Computed values

[ωB97M-V//ωB97X-D3(BJ)] F⁺ elimination from GaOF⁺ in vacuum to yield GaO (remark: not checked against measurements): ΔE of dissociation at 0 K = 11.52 eV